DFT results

Formula; Space group; Case; Theory; Remark; Result
amorphous In-Ga-O with In:Ga = 3:1; -; "O atom (bonded to 4 In; 3.48 Å from the defect) at an O vacancy (charge +2; the missing O was bonded to 2 In and 2 Ga; nearest metals In at 2.2 Å, Ga at 2.4 Å, In at 2.5 Å, Ga at 2.6 Å and Ga at 3.4 Å)"; HSE06 on r²SCAN geometries; "such values missed their lab check; a learned potential made the glass; includes a lasting rearrangement of the glass"; ¹⁷O quadrupolar coupling constant C_Q -1.93 MHz
zinc-blende Si0.5Ge0.5; -; Ge_i center, ordered alloy, charge state +1, S = 1/2, approximately Cs symmetry; PBEsol on HSE06 geometries; this charge is never the stable one; "total spin-up minus spin-down population of the Ge atoms 0.41 electrons; total spin-up minus spin-down population of the Si atoms 0.59 electrons"
*Al(CH3)Cl2 → *AlCl2 + *CH3 on the Al-terminated (100) facet of RuAl; -; -; RPBE//rev-vdW-DF2; -; "activation energy from the adsorbed reactant 0.88 eV; apparent activation energy relative to the gas-phase reactant -0.47 eV"
ordered In0.125Al0.875N; Cm, no. 8; Fe_Al center, alloy with ordered site occupancy, 2a crystallographic site with 4 adjacent nitrogen atoms, 1.91 Å away on average; DD-RSH-CAM; "less sure for a partly filled d or f shell; this method missed its lab check"; "E(0/+) - E_VBM 0.43 eV; donor ionization energy (0/+) 4.79 eV; acceptor ionization energy (-/0) 3.74 eV; E_CBM - E(-/0) 1.49 eV"
reaction Zr(MeCp)* → Zr(cyclo[C(CH2)CHCHCHCH])* + H* on Si-terminated ZrSi2(021) (axes c < a < b); -; -; rev-vdW-DF2; "this method missed its lab check; the barrier may be too low, as DFT didn't follow the whole path"; activation energy from the adsorbed reactant 1.21 eV
aqueous half-reaction [Co(NH3)6]³⁺ + e⁻ ⇌ [Co(NH3)6]²⁺; -; -; PBE0-D3(BJ)/SMD//B3LYP-D4 with no outer waters and a literature proton hydration energy; "the same calculation in ωB97M-V/SMD missed its lab check; the method's mean absolute error on like measurements is 0.38 V"; standard redox potential (vs. SHE) 0.50 V
a-Si3N4 with an areal density of 4.3 per nm² for NH2 and 4.3 per nm² for NH; -; "reaction [C11H19O2]* + RuO4 → [C11H19O2]O2RuO2* at a full inhibitor layer of 2,2,6,6-tetramethyl-3,5-heptanedione (enol) (bound by Hthd + NH2* → C11H19O2* + NH3; 1.7 per nm²), less one molecule per cell,, 1.16 nm² supercell"; r²SCAN+rVV10; "one patch of a glass that a learned potential made; the reference layer relaxed to a lower form; the slab has a lower form"; "reacting C-O distance at the transition state (shorter of two) 2.05 angstrom; longer of the two C-O distances involved in the reaction at the transition state 2.15 angstrom"
LaNi4B; P6/mmm; r2SCAN structure; LAK + Boltzmann transport with a constant mean free path; "the same calculation in r2SCAN missed its lab check; so anisotropic that a polycrystal's value can lie far from the mean"; "295 K Hall concentration (unsigned, from the mean Hall coefficient) 2.03 ×10²² cm⁻³; Hall mobility μH at 295 K per nanometer of mean free path 1.82 cm²/Vs"